First-principles data

Q: What does r²SCAN with HSE06 band edges give for N on O's site in BiPO4 (P21/m) (site 2e at 0.76 0.25 0.32)?
A: The ZPL energy for electron capture by the 0 charge state is 3.61 eV, the Franck–Condon shift for electron capture at charge 0 is 1.33 eV, the average phonon energy for electron capture in charge state 0 is 68 meV, the lower bound on the electron–phonon coupling strength (Huang–Rhys S) for electron capture at defect charge 0 is 19.6, the classical barrier for nonradiative electron capture in the 0 charge state is 0.98 eV and the PL band maximum ħω_max for radiative capture of a CBM electron in charge state 0 is 2.28 eV.

Q: What does r²SCAN with HSE06 band edges give for a Rb monovacancy in TmRbO2 (R-3m, #166) (remark: further charges may be stable)?
A: The ZPL energy for electron capture by the 0 charge state is 4.29 eV, the Franck–Condon shift for electron capture at charge 0 is 0.94 eV, the average phonon energy for electron capture in charge state 0 is 42 meV, the lower bound on the electron–phonon coupling strength (Huang–Rhys S) for electron capture at defect charge 0 is 22.5, the classical barrier for nonradiative electron capture in the 0 charge state is 2.96 eV and the PL band maximum ħω_max for radiative capture of a CBM electron in charge state 0 is 3.35 eV.

Task: estimate the r²SCAN with HSE06 band edges result for a Hf-on-Bi antisite in Bi6HfO16P2 (C2, #5) (on the 4c site with fractional coordinates (0.17, 0.5, 0.68)) (remark: further charges may be stable).
Answer: zero-phonon line for hole capture in charge state 0 3.76 eV, relaxation energy for hole capture in charge state 0 1.46 eV, ⟨ħω⟩ (h⁺ capture, initial q = 0) 36 meV, HR factor S, lower limit (h⁺ capture, charge state 0) 40.4, classical barrier ΔEb for non-radiative hole capture in the 0 charge state 0.90 eV and free-to-bound emission peak (radiative hole capture, initial q = 0) 2.30 eV

Q: What does r²SCAN with HSE06 band edges give for F incorporated on the O sublattice in Li2OHI (Pnma, #62)?
A: The ZPL energy for electron capture by the 0 charge state is 2.80 eV, the Franck–Condon shift for electron capture at charge 0 is 1.71 eV, the average phonon energy for electron capture in charge state 0 is 47 meV, the classical barrier for nonradiative electron capture in the 0 charge state is 0.17 eV, the PL band maximum ħω_max for radiative capture of a CBM electron in charge state 0 is 1.09 eV and the 300 K emission peak width (FWHM) for capture of a CBM electron by the 0 charge state is 0.79 eV.

Q: What does r²SCAN+rVV10 with HSE06 band edges give for Fe incorporated on the Zn sublattice in AlZnSbTe (R3m, #160)?
A: The zero-phonon line for hole capture in charge state -1 is 1.16 eV, the relaxation energy for hole capture in charge state -1 is 0.09 eV, the free-to-bound emission peak (radiative hole capture, initial q = -1) is 1.07 eV and the emission FWHM at 300 K for hole capture in charge state -1 is 0.16 eV.

Task: estimate the r²SCAN with HSE06 band edges result for a P monovacancy in Cu4SiP8 (I4_1/a, #88) (16f site at (0.15, 0.48, 0.1)) (remark: further charges may be stable).
Answer: zero-phonon line for hole capture in charge state -2 1.35 eV, relaxation energy for hole capture in charge state -2 0.20 eV, ⟨ħω⟩ (h⁺ capture, initial q = -2) 22 meV, HR factor S, lower limit (h⁺ capture, charge state -2) 9.4, classical barrier ΔEb for non-radiative hole capture in the -2 charge state 1.61 eV and free-to-bound emission peak (radiative hole capture, initial q = -2) 1.15 eV

Task: estimate the r²SCAN with HSE06 band edges result for a S monovacancy in monoclinic Ga2S3 (Cc, #9) (at (0.2, 0.09, 0.63), Wyckoff 4a).
Answer: ZPL energy for electron capture by the +2 charge state 1.95 eV, Franck–Condon shift for electron capture at charge +2 1.26 eV, average phonon energy for electron capture in charge state +2 13 meV, lower bound on the electron–phonon coupling strength (Huang–Rhys S) for electron capture at defect charge +2 99.8, classical barrier for nonradiative electron capture in the +2 charge state 0.09 eV and PL band maximum ħω_max for radiative capture of a CBM electron in charge state +2 0.69 eV

Q: What does r²SCAN+rVV10 with HSE06 band edges give for Sn incorporated on the Bi sublattice in BiCa2F (P2_1/c, #14) (remark: further charges may be stable)?
A: The ZPL energy for electron capture by the 0 charge state is 0.97 eV, the Franck–Condon shift for electron capture at charge 0 is 0.40 eV, the average phonon energy for electron capture in charge state 0 is 26 meV, the lower bound on the electron–phonon coupling strength (Huang–Rhys S) for electron capture at defect charge 0 is 15.4, the classical barrier for nonradiative electron capture in the 0 charge state is 0.20 eV and the PL band maximum ħω_max for radiative capture of a CBM electron in charge state 0 is 0.57 eV.

Task: estimate the r²SCAN+rVV10 with HSE06 band edges result for an Y-on-Rb antisite in ScYRb2Te4 (P2/m, #10) (atomic position 1e: 0.5, 0.5, 0).
Answer: zero-phonon line for hole capture in charge state +1 1.14 eV, relaxation energy for hole capture in charge state +1 0.18 eV, free-to-bound emission peak (radiative hole capture, initial q = +1) 0.96 eV and emission FWHM at 300 K for hole capture in charge state +1 0.23 eV

Task: estimate the r²SCAN+rVV10 with HSE06 band edges result for a Cs monovacancy in Nb2Cs5S4Cl9 (Immm, #71) (at (0, 0, 0), Wyckoff 2a) (remark: further charges may be stable).
Answer: ZPL energy for electron capture by the 0 charge state 1.73 eV, Franck–Condon shift for electron capture at charge 0 0.53 eV, average phonon energy for electron capture in charge state 0 32 meV, lower bound on the electron–phonon coupling strength (Huang–Rhys S) for electron capture at defect charge 0 16.3, classical barrier for nonradiative electron capture in the 0 charge state 0.68 eV and PL band maximum ħω_max for radiative capture of a CBM electron in charge state 0 1.20 eV

Task: estimate the r²SCAN+rVV10 with HSE06 band edges result for Cs vacancy in Cs2Sn(NH2)6 (P-3) (remark: further charges may be stable).
Answer: ZPL energy for electron capture by the 0 charge state 2.64 eV, Franck–Condon shift for electron capture at charge 0 1.32 eV, PL band maximum ħω_max for radiative capture of a CBM electron in charge state 0 1.31 eV and 300 K emission peak width (FWHM) for capture of a CBM electron by the 0 charge state 0.73 eV

Q: What does r²SCAN with HSE06 band edges give for Mg incorporated on the Al sublattice in AlGa7O12 (P-1, #2) (remark: further charges may be stable)?
A: The ZPL energy for electron capture by the 0 charge state is 3.13 eV, the Franck–Condon shift for electron capture at charge 0 is 1.08 eV, the average phonon energy for electron capture in charge state 0 is 60 meV, the lower bound on the electron–phonon coupling strength (Huang–Rhys S) for electron capture at defect charge 0 is 17.9, the classical barrier for nonradiative electron capture in the 0 charge state is 0.97 eV and the PL band maximum ħω_max for radiative capture of a CBM electron in charge state 0 is 2.05 eV.